Simulation summary

Crystal & Case & Functional & Remark & Core-level In 3d binding-energy shift (relative to its element's mean in the defect-free film) [eV] \\
\hline
a-InGaZnO$_{4}$ (low density, 4.75 g/cc) & In atom (neighbours O at 2.09, 2.16, 2.19 and 2.27 Å; H at 1.79 Å; nearest metal Ga at 2.99 Å; 1.79 Å from the defect) at an O vacancy holding two H (charge 0; as two H on metals; the missing O was bonded to 2 In, 1 Ga and 1 Zn; nearest metals In at 2.0 Å, Ga at 2.3 Å, In at 2.5 Å, Zn at 2.5 Å and Zn at 3.4 Å) & HSE06 ΔSCF on r²SCAN geometries & not checked against measurements; a learned potential made the glass & 0.23 \\